Simulation summary

* triclinic Ra$_2$CuV$_2$F$_{12}$ (space group P1): r2SCAN+U Cu–F nearest-neighbor distance 1.86 angstrom, V–F nearest-neighbor distance 1.88 angstrom, Ra–F nearest-neighbor distance 2.79 angstrom
* Pb2InTaO6 (space group C2/m): HSE calculated band gap 3.33 eV